First-principles data

compound	case	method	remark	quadrupole coupling C_Q of ¹⁷O [MHz]
low-density amorphous InGaZnO$_{4}$ (5.53 g/cm³)	O atom (bonded to 1 In and 3 Zn; 3.40 Å from the defect) at an O vacancy (charge 0; the missing O was bonded to 2 In and 1 Zn; nearest metals In at 1.6 Å, In at 1.9 Å, Zn at 3.4 Å, Zn at 3.4 Å and Zn at 3.5 Å)	LAK on r2SCAN geometries	such values missed their lab check; a learned potential made the glass	2.74